According to HSE06, the niobium–vacancy complex (Nb<sub>Zr</sub>–V<sub>O</sub>) in m-zirconium oxide (charge 0, spin 1/2, on the O site with 4 Zr at a mean 2.21 Å, about C1 symmetry, nucleus: Zr with 7 O at 2.05 to 2.27 Å, 3.57 Å from the atom with the most spin) (remark: hardly checked against measurements for such a metal; the isotropic part is numerically unsure by about 3 MHz; the isotropic part lacks core polarization) has a ⁹¹Zr hyperfine interaction tensor eigenvalue closest to zero of -4.33 MHz, an intermediate-magnitude principal value of the ⁹¹Zr hyperfine tensor of -5.15 MHz and a zirconium-91 principal hyperfine coupling (largest in magnitude) of -5.97 MHz.